DFT results

Sb2SeTe2 (R3m), two-dimensional structure, 3 monolayers / DFT-LDA (remark: doubtful) / E_vac − E_VBM: 5.4 eV